First-principles data

AlSiS (R-3m), temperature: 900, bands: hse06, carriers: electrons, doping: 19 by AMSET without the carriers' screening of phonons (r²SCAN's bands fitted to HSE06's, with spin-orbit coupling) => Seebeck coefficient calculated with AMSET at 900 K and an electron concentration of 10¹⁹ cm⁻³ -477 μV/K, AMSET power factor at 900 K and optimal electron doping 23.0 μW/(cm K²), maximum n-type power factor along the best axis at 900 K (AMSET) 26.8 μW/(cm K²), AMSET n-type PF_best/PF_worst at 900 K and the optimal doping for the best axis 1.8, peak n-type ZT at 900 K with an assumed lattice thermal conductivity 1.21